Computed values

Crystal & Symmetry & Case & Method & Remark & Electron affinity [eV] & measured \\
\hline
La$_{2}$Si$_{2}$O$_{7}$ & C2/m & (110) slab, film thickness 17.0 Å & DFT-r2SCAN & - & 1.1 & - \\
Cs$_{2}$PbCl$_{2}$At$_{2}$ & I4/mmm & (100) slab, film thickness 14.1 Å & DFT-r2SCAN & - & 2.6 & - \\
Pb$_{2}$SnSeTe$_{2}$ & P3m1 & (11$\bar{2}$0) slab, film thickness 6.7 Å & HISS+SOC & - & 4.0 & - \\
ZrGeO$_{4}$ & I4$_{1}$/amd & (110) slab, film thickness 4.7 Å & DFT-r2SCAN & - & 4.1 & - \\
MgIn$_{8}$ & I4/mmm & (001) slab, film thickness 7.3 Å & DFT-HSE06 & doubtful & 3.8 & - \\
CdO & P6$_{3}$/mmc & (0001) slab, film thickness 9.5 Å & DFT-PBEsol & - & 5.0 & - \\
MgPbSSe & P$\bar{6}$m2 & (11$\bar{2}$0) slab, film thickness 7.9 Å & DFT-r2SCAN & - & 3.4 & - \\
K₂RbI₃(10-10) surface & P-3m1, #164 & 13.1 Å film & DFT-r2SCAN & - & 1.6 & - \\
NiSe$_{2}$ & - & Br substituting for Se in a sheet, with 5.56% bromine & DFT-HSE06 & - & 5.2 & - \\
HgAlSCl & P3m1 & (11$\bar{2}$0) slab, film thickness 9.1 Å & DFT-HSE06 & - & 3.3 & - \\
Rb$_{2}$NiH$_{4}$ & - & (100) surface slab, roughly 9 angstroms thick, using the ordered phase's crystallographic axes & DFT-r2SCAN & - & 1.8 & - \\
galena (PbS) & Fm-3m & (110) surface, 8.3 Å film & DFT-PBEsol & - & 3.4 & PbS (Fm-3m): electron affinity = 4.6 eV (300 K) \\